optPBE-vdW predicts that Fe$_3$Co$_2$Ni$_3$B$_4$ (space group Cm, monoclinic) (remark: doubtful: it includes the strain energy of another functional's geometry) has a Co$_5$Ni$_3$B$_4$–Fe$_5$Ni$_3$B$_4$ mixing energy (Amm2 endmembers as reference) of -0.460 meV atom⁻¹.